r2SCAN run on alpha-quartz SiO₂, complex of N substituting for O and C substituting for Si, charge 0, C1 symmetry, local vibrational mode: the 3rd highest of 4, in a phonon gap (remark: its lab check passed, but had no case like this; may lie within the host's longitudinal optical band) finished: vibrational frequency in the harmonic approximation = 904 1/cm, ω_harm (¹²C → ¹³C at the defect's C) = 893 1/cm, harmonic wavenumber after ¹⁴N → ¹⁵N isotopic substitution at the defect N atom = 901 1/cm
rev-vdW-DF2 run on bare silicon (001) surface with a 2×1 reconstruction, band of the antisymmetric C-H stretch of CH3 bonded to Si (2 modes per cell) at the reacting site after the step SiH3CH3(g) → SiH2CH3* + H* (at the two atoms of one dimer (bare Si and bare Ge)), slab model with a cell area of 2.4 nm² (remark: the product may have lower forms) finished: mean harmonic wavenumber weighted by IR intensity = 3009 1/cm